Calculated properties

formula	space group	case	method	net magnetic moment μ [Bohr magnetons per atom]
Cs2NiF5	P4/mmm	-3.6% uniaxial strain along [001], other dimensions held	HSE	0.0